[DFT (r2SCAN)] TiSi on diamond(001): interface energy E_int = 2.94 J/m^2